Computed values

CaO4Ti2 (Cmcm), Gd_Ti, on 1 of 12 sublattice sites by r2SCAN => density of states within about 0.4 eV of the Fermi energy 0.341 states/eV per atom, degree of spin polarisation around EF 16.68 %, total spin moment per cell 8.518 μ_B, largest on-site spin moment 6.728 μ_B